Relaxed structures from a DFT study of these cases:
- O on N's site with added H near the interface of Al2O3 on Al0.25Ga0.75N(0001)
- O on N's site near the interface of Al2O3 on Al0.25Ga0.75N(0001)

They can include metastable forms and reference structures, such as a clean host or a free molecule. Learned potentials proposed many of the starting structures, and made any amorphous part.

A periodic cell (Al71Ga56H5N74O80, charge +1, net moment 1 μB), relaxed in r2SCAN:
286
Lattice="11.4785 0 0 -0.4415 11.47 0 -0.3357 -0.4538 23.5157" pbc="T T T"
N 3.488 0.887 0.019
N 5.576 3.178 0.043
N 8.719 2.4 0.149
N 2.527 4.001 0.124
N 10.944 4.796 0.111
N 7.839 5.496 0.067
N 0.798 10.091 0.062
N 0.353 1.684 0.199
N 4.709 6.29 0.202
N 6.917 8.593 0.185
N 6.532 0.164 0.314
N 1.731 7.081 0.275
N 10.036 7.844 0.327
N 3.944 9.329 0.254
N 9.11 10.922 0.33
Al 5.173 1.459 0.72
Ga 2.179 2.18 0.715
Ga 10.469 3.009 0.739
Ga 7.346 3.721 0.681
Ga 4.322 4.465 0.759
Ga 1.214 5.256 0.794
Ga 9.566 6.001 0.803
Ga 6.536 6.764 0.774
Al 3.483 7.573 0.838
Ga 0.35 8.352 0.843
Ga 2.562 10.622 0.75
Ga 10.952 11.338 0.797
Al 8.279 0.721 0.875
Ga 8.662 9.092 0.894
Al 5.662 9.837 0.854
N 5.167 1.393 2.672
N 2.147 2.171 2.707
N 10.507 2.971 2.701
N 7.393 3.726 2.688
N 4.313 4.491 2.727
N 6.518 6.799 2.735
N 3.392 7.558 2.729
N 5.656 9.893 2.744
N 2.547 10.667 2.72
N 10.941 11.371 2.748
N 8.233 0.685 2.758
N 1.231 5.306 2.755
N 9.606 6.013 2.762
N 0.387 8.306 2.789
N 8.718 9.089 2.814
Al 6.498 0.183 3.333
Al 3.443 0.927 3.312
Ga 0.35 1.698 3.327
Ga 8.728 2.476 3.347
Ga 5.636 3.193 3.31
Ga 2.545 3.988 3.317
Ga 4.749 6.286 3.342
Ga 3.867 9.36 3.334
Ga 10.942 4.748 3.371
Ga 7.826 5.502 3.35
Al 1.676 7.047 3.365
Ga 10.062 7.806 3.373
Ga 6.946 8.578 3.397
Ga 0.802 10.112 3.381
Ga 9.153 10.89 3.378
N 6.514 0.179 5.241
N 3.402 0.895 5.255
N 0.31 1.721 5.315
N 8.785 2.474 5.314
N 5.643 3.211 5.278
N 2.543 3.986 5.297
N 10.923 4.703 5.338
N 7.807 5.543 5.31
N 4.792 6.314 5.306
N 1.661 7.036 5.269
N 10.03 7.837 5.329
N 3.838 9.384 5.29
N 0.822 10.124 5.334
N 9.163 10.838 5.337
N 6.984 8.561 5.353
Ga 2.097 2.199 5.797
Ga 11.378 -0.095 5.933
Ga 8.281 0.68 5.917
Ga 5.179 1.432 5.893
Al 10.5 2.961 5.946
Ga 7.416 3.734 5.91
Ga 4.329 4.511 5.878
Ga 1.209 5.264 5.939
Ga 9.6 6.026 5.913
Al 6.528 6.806 5.902
Ga 3.426 7.578 5.905
Ga 0.34 8.324 5.927
Al 8.729 9.083 5.921
Ga 5.63 9.864 5.907
Al 2.548 10.619 5.902
N 4.266 4.484 7.823
N 6.531 6.804 7.793
N 8.751 9.096 7.821
N 2.573 10.592 7.802
N -0.075 -0.051 7.888
N 8.277 0.709 7.882
N 5.134 1.451 7.853
O 2.041 2.297 7.899
N 10.519 2.896 7.864
N 7.44 3.696 7.868
N 1.246 5.22 7.919
N 9.617 6.009 7.859
N 3.43 7.616 7.861
N 0.345 8.315 7.88
N 5.583 9.876 7.859
Ga 5.634 3.239 8.444
Ga 4.76 6.3 8.411
Ga 6.962 8.615 8.439
Ga 6.503 0.188 8.503
Al 8.751 2.447 8.465
Al 2.579 4.017 8.478
Ga 10.9 4.723 8.511
Ga 7.839 5.524 8.467
Ga 1.676 7.057 8.505
Ga 10.054 7.791 8.506
Al 3.864 9.36 8.467
Ga 0.799 10.09 8.536
Ga 9.178 10.878 8.497
Ga 3.446 0.844 8.552
Al 0.309 1.665 8.563
H 1.653 0.483 9.336
N 8.778 2.467 10.348
N 4.765 6.277 10.328
N 5.607 3.274 10.376
N 2.649 3.968 10.37
N 7.811 5.538 10.415
N 6.937 8.699 10.372
N 3.853 9.415 10.363
N 9.217 10.883 10.443
N 6.462 0.207 10.463
N 3.384 0.899 10.508
N 0.302 1.699 10.511
N 10.873 4.702 10.478
N 1.694 7.026 10.475
N 10.059 7.759 10.451
N 0.848 10.032 10.513
Ga 7.41 3.721 10.923
Ga 1.231 5.202 10.892
Al 4.387 4.563 10.988
Ga 6.502 6.865 10.962
Ga 3.495 7.595 10.977
Ga 8.745 9.105 11.007
Al 5.596 9.906 10.995
Ga 8.285 0.684 11.069
Ga 5.155 1.526 11.058
Ga 2.087 2.242 11.108
Al 10.445 2.948 11.062
Al 2.554 10.581 11.135
Ga -0.069 -0.199 11.209
Ga 9.535 6.015 11.181
Ga 0.334 8.241 11.155
H 8.31 0.677 12.602
O 4.741 4.765 12.743
O 1.181 4.995 12.716
O 6.603 7.344 12.724
O 5.335 9.908 12.731
O 7.335 3.362 12.75
O 3.877 7.479 12.776
O 9.073 8.955 12.824
O 4.731 2.032 12.856
O 10.403 2.983 12.877
O 2.593 10.782 12.916
O 1.871 2.437 13
O 9.007 6.102 13.008
O 0.239 7.869 13.049
O -0.243 10.724 12.998
Al 5.693 3.395 13.637
Al 8.161 7.641 13.563
Al 0.501 3.59 13.689
Al 5.328 8.291 13.703
Al 8.754 2.848 13.762
Al 3.994 6.032 13.804
Al 0.848 6.374 13.792
Al 4.172 10.735 13.844
Al 3.316 2.177 14.008
Al 10.575 9.18 13.967
Al 1.142 11.155 14.203
O 8.691 1.273 14.621
O -0.353 5.325 14.582
O 2.415 6.17 14.656
O 5.549 0.406 14.82
O 4.152 3.554 14.844
Al 9.343 5.697 14.802
O 6.972 8.56 14.756
O 5.111 6.772 14.915
O 4.25 9.303 14.871
O 3.1 0.69 14.999
O 9.621 7.596 14.982
O 0.441 0.801 15.066
O 6.698 2.914 15.085
O 9.035 3.947 15.062
O 0.75 9.642 15.122
O 9.476 10.19 15.123
Al 10.168 0.444 15.268
Al 7.05 1.085 15.445
O 0.879 3.353 15.411
O 7.531 5.85 15.516
Al 8.002 9.546 15.854
Al 6.517 7.231 16.015
Al 7.503 4.14 16.188
Al -0.106 4.742 16.338
Al 4.518 0.76 16.364
Al 2.362 6.361 16.426
O 7.268 11.014 16.42
Al 0.557 1.93 16.562
Al 4.351 3.874 16.591
Al 4.037 9.034 16.564
O 2.522 8.108 16.737
O 10.31 1.288 16.785
O 9.755 5.689 16.811
Al 0.994 9.113 16.778
O 0.736 6.164 16.853
Al 9.659 7.472 16.911
O 6.153 1.349 17.044
O 7.994 8.162 16.978
O 3.815 2.276 17.127
O 5.933 4.433 17.227
O 5.316 7.946 17.223
O 3.265 5.121 17.295
O 10.809 8.785 17.301
O 3.956 10.667 17.302
O -0.201 3.415 17.556
O 8.489 3.708 17.672
Al 7.16 0.298 17.945
O 1.518 1.327 17.997
Al 9.61 2.389 17.959
O 1.57 9.81 18.365
Al 9.079 5.252 18.561
O 8.485 1.115 18.661
Al 3.261 2.236 18.807
O 9.726 7.113 18.86
Al 5.067 7.582 18.946
Al 10.276 9.216 18.974
Al 1.521 -0.082 19.104
Al 5.888 4.549 19.052
O 5.899 10.711 19.096
O 2.104 3.594 19.214
Al 2.921 5.224 19.247
O 8.678 10.023 19.208
Al 4.084 10.573 19.221
O -0.633 10.928 19.182
Al 0.278 3.365 19.341
O 4.645 5.92 19.309
O 3.743 8.733 19.266
O 1.68 6.565 19.352
O 3.399 0.53 19.475
O 10.558 2.064 19.486
O 4.785 3.191 19.524
O 10.641 4.843 19.505
Al 1.944 8.368 19.525
Al 9.846 0.395 19.568
O 7.524 5.128 19.574
Al -0.184 6.578 19.697
Al 7.105 9.605 19.724
O 6.496 8.01 19.806
O 0.115 8.433 19.953
O 1.579 -0.343 21.023
O 6.703 1.984 21.22
O 0.541 3.523 21.224
O 3.033 5.043 21.177
O 3.98 10.531 21.196
O 9.29 0.527 21.294
O 2.043 8.585 21.347
O 3.401 2.206 21.433
Al 5.218 2.849 21.406
O 5.786 4.673 21.421
Al 3.179 0.378 21.546
O 8.923 3.764 21.47
Al 7.582 5.045 21.507
O 10.815 6.291 21.462
O 7.226 9.676 21.497
O 8.013 6.84 21.606
O 4.818 7.557 21.598
O 10.014 9.196 21.622
Al 0.467 9.517 21.623
Al 10.583 4.465 21.703
Al 8.324 2.035 21.764
Al 2.233 3.556 21.752
Al 4.462 5.811 21.846
Al 6.619 7.991 21.751
Al 3.666 8.92 21.901
Al 9.622 7.459 22.014
Al 8.739 10.394 22.025
H 0.013 1.208 22.692
H 6.225 -0.307 22.804
H 1.36 6.65 22.769

A periodic cell (Al71Ga56H5N74O80, charge +2), relaxed in r2SCAN:
286
Lattice="11.4785 0 0 -0.4415 11.47 0 -0.3357 -0.4538 23.5157" pbc="T T T"
N 3.487 0.887 0.021
N 5.575 3.178 0.044
N 8.718 2.4 0.149
N 2.526 4 0.125
N 10.942 4.797 0.111
N 7.837 5.496 0.067
N 0.798 10.091 0.062
N 0.353 1.684 0.201
N 4.708 6.291 0.203
N 6.916 8.594 0.185
N 6.533 0.164 0.316
N 1.73 7.082 0.276
N 10.034 7.845 0.329
N 3.943 9.328 0.254
N 9.11 10.922 0.331
Al 5.174 1.459 0.716
Ga 2.179 2.18 0.712
Ga 10.467 3.01 0.735
Ga 7.346 3.721 0.675
Ga 2.561 10.621 0.748
Ga 4.321 4.466 0.754
Ga 1.212 5.257 0.789
Ga 9.563 6.002 0.799
Ga 6.535 6.765 0.771
Al 3.481 7.573 0.836
Ga 0.349 8.352 0.842
Ga 10.951 11.337 0.794
Al 8.28 0.721 0.872
Ga 8.661 9.094 0.893
Al 5.661 9.836 0.851
N 5.17 1.393 2.674
N 2.147 2.171 2.714
N 10.507 2.972 2.701
N 7.395 3.728 2.686
N 4.312 4.494 2.726
N 6.518 6.8 2.735
N 3.392 7.559 2.731
N 5.656 9.893 2.744
N 2.547 10.666 2.722
N 10.943 11.371 2.748
N 8.237 0.685 2.758
N 1.231 5.307 2.754
N 9.606 6.015 2.761
N 0.388 8.307 2.791
N 8.719 9.093 2.816
Al 6.503 0.181 3.324
Al 3.447 0.925 3.303
Ga 0.346 1.697 3.318
Ga 8.727 2.477 3.34
Ga 5.638 3.198 3.297
Ga 2.545 3.992 3.307
Ga 7.827 5.505 3.343
Ga 4.75 6.288 3.336
Ga 3.868 9.361 3.328
Ga 10.941 4.75 3.363
Al 1.676 7.048 3.36
Ga 10.062 7.808 3.366
Ga 6.948 8.58 3.392
Ga 0.801 10.113 3.378
Ga 9.157 10.891 3.378
N 6.523 0.177 5.236
N 3.409 0.894 5.26
N 0.307 1.722 5.318
N 8.784 2.476 5.313
N 5.647 3.22 5.27
N 2.543 3.987 5.299
N 10.923 4.706 5.335
N 7.809 5.547 5.307
N 4.793 6.315 5.306
N 1.661 7.035 5.268
N 10.031 7.84 5.327
N 3.839 9.385 5.293
N 0.821 10.126 5.338
N 9.174 10.843 5.345
N 6.988 8.565 5.353
Ga 2.095 2.198 5.752
Ga 11.386 -0.092 5.947
Ga 8.288 0.681 5.909
Ga 5.198 1.439 5.858
Al 10.497 2.967 5.935
Ga 7.421 3.74 5.899
Ga 4.33 4.514 5.867
Ga 1.207 5.264 5.931
Ga 9.601 6.03 5.902
Al 6.531 6.809 5.894
Ga 3.427 7.578 5.895
Ga 0.339 8.323 5.916
Al 8.733 9.087 5.916
Ga 5.633 9.864 5.896
Al 2.546 10.614 5.895
N 5.171 1.467 7.829
N 4.262 4.482 7.82
N 6.532 6.81 7.789
N 8.758 9.106 7.82
N 2.562 10.611 7.813
N -0.034 -0.035 7.922
N 8.286 0.707 7.883
N 10.51 2.907 7.857
N 7.443 3.703 7.865
N 1.245 5.212 7.917
N 9.616 6.016 7.853
N 3.429 7.619 7.857
N 0.346 8.313 7.875
N 5.581 9.88 7.856
O 2.047 2.252 7.957
Ga 3.486 0.875 8.426
Ga 5.641 3.255 8.423
Ga 4.762 6.303 8.398
Ga 6.967 8.62 8.429
Ga 6.513 0.184 8.48
Al 8.746 2.45 8.456
Al 2.577 4.015 8.475
Ga 10.894 4.732 8.503
Ga 7.842 5.531 8.457
Ga 1.677 7.055 8.492
Ga 10.053 7.793 8.498
Al 3.864 9.361 8.457
Ga 0.798 10.076 8.529
Ga 9.197 10.884 8.494
Al 0.287 1.693 8.556
H 2.247 0.533 10.2
N 8.77 2.458 10.344
N 4.778 6.27 10.318
N 3.208 0.858 10.411
N 5.587 3.264 10.362
N 2.65 4.006 10.372
N 7.808 5.536 10.409
N 10.057 7.758 10.446
N 6.942 8.705 10.365
N 3.867 9.386 10.358
N 9.215 10.888 10.445
N 6.417 0.201 10.451
N 0.322 1.699 10.491
N 10.867 4.698 10.472
N 1.691 7.041 10.465
N 0.857 10.046 10.504
Ga 7.411 3.725 10.915
Ga 1.209 5.235 10.889
Al 4.389 4.574 10.99
Ga 6.509 6.87 10.957
Ga 3.502 7.563 10.97
Ga 8.746 9.103 11.008
Al 5.599 9.889 10.999
Ga 8.282 0.68 11.068
Ga 5.229 1.547 11.092
Al 10.441 2.941 11.056
Ga -0.075 -0.198 11.219
Ga 2.029 2.373 11.155
Ga 9.532 6.013 11.183
Ga 0.322 8.242 11.153
Al 2.57 10.446 11.184
H 8.239 0.64 12.598
O 7.304 3.328 12.73
O 4.734 4.758 12.745
O 1.17 5.001 12.707
O 6.605 7.349 12.716
O 5.33 9.914 12.73
O 4.676 2.021 12.816
O 3.88 7.483 12.768
O 9.076 8.95 12.821
O 10.384 2.98 12.868
O 2.602 10.761 12.918
O 1.845 2.452 13.017
O 9.002 6.095 13.005
O 0.242 7.868 13.04
O -0.237 10.719 12.995
Al 5.674 3.385 13.644
Al 8.163 7.638 13.566
Al 0.454 3.626 13.711
Al 5.336 8.292 13.709
Al 8.729 2.844 13.763
Al 3.996 6.041 13.8
Al 0.848 6.377 13.796
Al 4.173 10.733 13.861
Al 3.283 2.168 14.026
Al 10.571 9.168 13.979
Al 1.129 11.144 14.22
O 8.685 1.261 14.603
O -0.355 5.303 14.567
O 2.419 6.165 14.646
O 5.54 0.43 14.808
O 4.157 3.521 14.84
Al 9.34 5.692 14.807
O 6.975 8.559 14.752
O 5.116 6.772 14.908
O 4.262 9.303 14.879
O 3.09 0.668 14.988
O 9.631 7.591 14.974
O 0.435 0.795 15.072
O 6.705 2.911 15.07
O 9.028 3.943 15.053
O 0.739 9.625 15.119
O 9.472 10.189 15.121
Al 10.161 0.443 15.27
Al 7.052 1.08 15.446
O 0.879 3.35 15.415
O 7.531 5.849 15.509
Al 8 9.546 15.857
Al 6.521 7.229 16.019
Al 7.499 4.14 16.187
Al -0.105 4.745 16.346
Al 4.52 0.76 16.374
Al 2.367 6.364 16.419
O 7.26 11.014 16.416
Al 0.549 1.931 16.57
Al 4.344 3.868 16.594
Al 4.041 9.034 16.575
O 2.526 8.109 16.727
O 10.297 1.3 16.778
O 9.757 5.684 16.797
O 0.729 6.189 16.811
Al 0.99 9.101 16.78
Al 9.663 7.468 16.915
O 6.155 1.352 17.039
O 7.996 8.155 16.97
O 3.805 2.269 17.122
O 5.928 4.428 17.218
O 5.318 7.941 17.223
O 3.255 5.114 17.284
O 10.801 8.788 17.299
O 3.958 10.669 17.3
O -0.2 3.419 17.559
O 8.486 3.712 17.668
Al 7.157 0.299 17.947
O 1.513 1.324 17.995
Al 9.603 2.393 17.963
O 1.566 9.806 18.361
Al 9.075 5.252 18.564
O 8.482 1.116 18.66
Al 3.256 2.233 18.809
O 9.723 7.103 18.85
Al 5.067 7.58 18.948
Al 5.884 4.547 19.049
Al 10.275 9.224 18.973
Al 1.52 -0.084 19.103
O 5.896 10.711 19.096
O 2.101 3.593 19.214
Al 2.916 5.223 19.249
O 8.675 10.023 19.203
Al 4.083 10.572 19.228
O -0.636 10.931 19.18
Al 0.275 3.364 19.346
O 4.64 5.917 19.299
O 1.672 6.562 19.337
O 3.74 8.732 19.258
O 3.395 0.528 19.473
O 10.554 2.065 19.484
O 4.782 3.188 19.516
O 10.637 4.842 19.505
Al 1.94 8.366 19.523
Al 9.843 0.396 19.569
O 7.519 5.128 19.57
Al -0.19 6.577 19.701
Al 7.103 9.606 19.726
O 6.495 8.011 19.805
O 0.109 8.431 19.95
O 1.577 -0.346 21.022
O 6.7 1.982 21.218
O 0.538 3.523 21.226
O 3.028 5.045 21.175
O 3.977 10.529 21.195
O 9.288 0.527 21.294
O 2.04 8.58 21.344
O 3.399 2.205 21.431
Al 5.216 2.848 21.401
O 5.781 4.671 21.417
Al 3.176 0.377 21.545
O 8.92 3.765 21.469
Al 7.579 5.045 21.505
O 10.812 6.291 21.462
O 7.225 9.676 21.498
O 8.011 6.84 21.605
O 4.815 7.555 21.594
O 10.013 9.197 21.622
Al 0.465 9.515 21.623
Al 10.579 4.465 21.703
Al 6.617 7.99 21.75
Al 8.321 2.035 21.762
Al 2.231 3.556 21.752
Al 4.46 5.81 21.846
Al 3.662 8.918 21.9
Al 9.619 7.46 22.015
Al 8.738 10.394 22.025
H 0.015 1.209 22.694
H 6.227 -0.307 22.805
H 1.359 6.651 22.77

A periodic cell (Al71Ga56H5N74O80, charge +1, net moment 1 μB), relaxed in r2SCAN:
286
Lattice="11.4785 0 0 -0.4415 11.47 0 -0.3357 -0.4538 23.5157" pbc="T T T"
N 3.49 0.885 0.017
N 5.575 3.179 0.04
N 8.716 2.398 0.147
N 2.527 3.999 0.123
N 10.944 4.798 0.11
N 7.839 5.495 0.069
N 0.798 10.087 0.059
N 0.351 1.682 0.196
N 4.708 6.289 0.206
N 6.917 8.592 0.188
N 6.535 0.16 0.312
N 1.732 7.078 0.278
N 10.036 7.843 0.328
N 3.946 9.325 0.253
N 9.109 10.92 0.328
Al 5.178 1.458 0.711
Ga 2.179 2.178 0.707
Ga 10.466 3.01 0.732
Ga 7.345 3.72 0.68
Ga 2.562 10.616 0.744
Ga 4.32 4.463 0.761
Ga 1.214 5.253 0.797
Ga 9.565 6 0.804
Ga 6.536 6.763 0.777
Al 3.483 7.571 0.842
Ga 0.35 8.348 0.844
Ga 10.951 11.334 0.791
Al 8.28 0.719 0.874
Ga 8.662 9.091 0.896
Al 5.662 9.834 0.856
N 5.178 1.393 2.66
N 2.147 2.165 2.701
N 10.503 2.974 2.693
N 7.393 3.727 2.687
N 4.309 4.488 2.731
N 6.516 6.797 2.739
N 3.392 7.556 2.735
N 5.655 9.891 2.748
N 2.547 10.66 2.711
N 10.942 11.365 2.741
N 8.238 0.682 2.758
N 1.233 5.3 2.76
N 9.606 6.013 2.764
N 0.388 8.3 2.79
N 8.718 9.089 2.817
Al 6.502 0.181 3.332
Al 3.454 0.922 3.283
Ga 0.343 1.695 3.306
Ga 8.726 2.476 3.345
Ga 5.637 3.193 3.309
Ga 2.543 3.978 3.323
Ga 4.747 6.282 3.348
Ga 3.865 9.36 3.341
Ga 10.941 4.747 3.372
Ga 7.826 5.502 3.352
Al 1.677 7.041 3.37
Ga 10.062 7.805 3.375
Ga 6.946 8.577 3.401
Ga 0.803 10.108 3.376
Ga 9.157 10.888 3.383
N 6.524 0.176 5.239
N 3.45 0.888 5.21
N 0.279 1.73 5.284
N 8.778 2.477 5.313
N 5.645 3.216 5.277
N 2.536 3.955 5.312
N 10.921 4.707 5.34
N 7.807 5.545 5.312
N 4.787 6.307 5.313
N 1.662 7.023 5.275
N 10.029 7.837 5.332
N 3.832 9.386 5.302
N 0.82 10.109 5.327
N 9.17 10.838 5.345
N 6.983 8.561 5.357
Ga 2.09 2.15 5.769
Ga 11.384 -0.093 5.949
Ga 8.287 0.68 5.92
Ga 5.199 1.435 5.887
Al 10.49 2.969 5.942
Ga 7.415 3.738 5.912
Ga 4.322 4.502 5.887
Ga 1.21 5.25 5.949
Ga 9.598 6.028 5.916
Al 6.525 6.805 5.906
Ga 3.424 7.577 5.91
Ga 0.34 8.314 5.93
Al 8.73 9.083 5.926
Ga 5.629 9.865 5.909
Al 2.542 10.631 5.913
H 1.752 0.539 6.754
N 5.142 1.456 7.846
N 4.261 4.483 7.832
N 6.531 6.807 7.796
N 8.755 9.101 7.825
N 2.569 10.606 7.84
N -0.052 -0.038 7.932
N 8.282 0.711 7.884
N 10.513 2.905 7.86
N 7.44 3.7 7.87
N 1.248 5.217 7.929
N 9.616 6.013 7.862
N 3.429 7.618 7.867
N 0.346 8.315 7.884
N 5.584 9.878 7.862
O 2.036 2.289 8.039
Ga 5.635 3.243 8.449
Ga 4.76 6.3 8.417
Ga 6.964 8.618 8.442
Ga 6.506 0.19 8.505
Al 8.747 2.451 8.468
Al 2.579 4.02 8.512
Ga 10.899 4.729 8.517
Ga 7.839 5.526 8.472
Ga 1.677 7.056 8.512
Ga 10.054 7.793 8.511
Al 3.871 9.358 8.479
Ga 9.181 10.882 8.508
Ga 3.464 0.864 8.566
Al 0.292 1.692 8.585
Ga 0.798 10.081 8.556
N 4.767 6.28 10.334
N 8.78 2.467 10.35
N 5.604 3.273 10.38
N 2.654 3.984 10.399
N 7.812 5.539 10.419
N 6.938 8.702 10.375
N 3.854 9.417 10.371
N 6.455 0.21 10.463
N 3.362 0.898 10.491
N 0.307 1.69 10.502
N 10.875 4.699 10.484
N 1.693 7.033 10.481
N 10.061 7.761 10.456
N 0.849 10.045 10.511
N 9.214 10.886 10.451
Ga 7.409 3.719 10.927
Ga 1.23 5.21 10.905
Al 4.391 4.568 11
Ga 6.504 6.868 10.966
Ga 3.495 7.597 10.984
Ga 8.746 9.107 11.011
Al 5.597 9.909 10.999
Ga 8.278 0.687 11.074
Ga 5.134 1.523 11.053
Ga 2.082 2.242 11.098
Al 10.454 2.938 11.064
Al 2.55 10.591 11.129
Ga -0.065 -0.189 11.204
Ga 9.537 6.014 11.186
Ga 0.336 8.254 11.159
H 8.299 0.676 12.606
O 1.175 4.998 12.727
O 6.604 7.347 12.728
O 5.337 9.911 12.735
O 7.337 3.36 12.753
O 4.75 4.77 12.752
O 3.878 7.48 12.782
O 9.074 8.957 12.828
O 4.727 2.032 12.854
O 10.405 2.979 12.88
O 2.593 10.787 12.913
O 1.868 2.433 12.998
O 9.006 6.103 13.012
O -0.243 10.728 12.996
O 0.239 7.874 13.052
Al 5.693 3.392 13.639
Al 8.162 7.644 13.568
Al 0.503 3.585 13.691
Al 5.329 8.294 13.707
Al 8.757 2.849 13.763
Al 3.995 6.035 13.811
Al 0.844 6.378 13.799
Al 4.17 10.738 13.845
Al 3.313 2.177 14.005
Al 10.577 9.186 13.967
Al 1.142 11.158 14.201
O 8.692 1.274 14.623
O -0.356 5.331 14.591
O 2.414 6.173 14.66
O 5.549 0.408 14.821
O 4.149 3.551 14.845
Al 9.34 5.698 14.805
O 6.972 8.562 14.76
O 5.111 6.776 14.921
O 4.248 9.306 14.872
O 3.1 0.69 14.999
O 9.617 7.597 14.986
O 0.441 0.803 15.067
O 6.695 2.914 15.088
O 9.034 3.948 15.064
O 0.75 9.646 15.123
O 9.477 10.192 15.126
Al 10.169 0.446 15.269
Al 7.05 1.086 15.446
O 0.878 3.355 15.414
O 7.53 5.851 15.52
Al 8.004 9.548 15.856
Al 6.518 7.233 16.019
Al 7.502 4.14 16.189
Al -0.108 4.744 16.341
Al 4.517 0.76 16.365
Al 2.361 6.361 16.43
O 7.268 11.016 16.422
Al 0.557 1.931 16.563
Al 4.349 3.873 16.592
Al 4.036 9.035 16.565
O 2.521 8.108 16.739
O 10.311 1.288 16.787
O 9.753 5.691 16.817
Al 0.994 9.116 16.779
O 0.735 6.165 16.86
Al 9.658 7.474 16.913
O 6.152 1.349 17.045
O 7.994 8.165 16.982
O 3.813 2.275 17.128
O 5.931 4.432 17.228
O 5.316 7.949 17.226
O 3.264 5.12 17.297
O 10.809 8.786 17.302
O 3.955 10.667 17.303
O -0.202 3.416 17.558
O 8.488 3.708 17.674
Al 7.16 0.298 17.946
O 1.517 1.328 17.999
Al 9.609 2.39 17.96
O 1.571 9.812 18.366
Al 9.077 5.252 18.563
O 8.484 1.115 18.662
Al 3.26 2.235 18.808
O 9.727 7.117 18.864
Al 5.067 7.582 18.947
Al 10.275 9.214 18.977
Al 1.52 -0.082 19.106
Al 5.887 4.549 19.052
O 5.898 10.71 19.096
O 2.103 3.594 19.217
Al 2.922 5.224 19.248
O 8.678 10.023 19.21
Al 4.084 10.573 19.221
O -0.634 10.927 19.183
Al 0.277 3.364 19.343
O 4.645 5.92 19.309
O 3.743 8.732 19.267
O 1.681 6.564 19.354
O 3.399 0.53 19.477
O 10.557 2.064 19.487
O 4.784 3.192 19.525
O 10.639 4.843 19.508
Al 1.945 8.368 19.525
Al 9.845 0.394 19.568
O 7.523 5.129 19.575
Al -0.183 6.578 19.698
Al 7.104 9.604 19.724
O 6.497 8.009 19.807
O 0.117 8.434 19.954
O 1.579 -0.345 21.023
O 6.701 1.984 21.218
O 0.54 3.523 21.225
O 3.033 5.043 21.178
O 3.981 10.53 21.196
O 9.288 0.526 21.294
O 2.045 8.584 21.347
O 3.4 2.205 21.433
Al 5.217 2.85 21.405
O 5.786 4.673 21.422
Al 3.18 0.377 21.543
O 8.922 3.764 21.471
Al 7.582 5.045 21.508
O 10.817 6.292 21.463
O 7.224 9.675 21.498
O 8.013 6.839 21.608
O 4.819 7.555 21.599
O 10.013 9.195 21.621
Al 0.467 9.514 21.621
Al 10.583 4.466 21.701
Al 8.322 2.034 21.762
Al 2.232 3.556 21.751
Al 4.462 5.81 21.85
Al 6.619 7.989 21.752
Al 3.667 8.918 21.9
Al 9.622 7.459 22.015
Al 8.738 10.392 22.023
H 0.011 1.206 22.689
H 6.23 -0.318 22.801
H 1.363 6.645 22.773
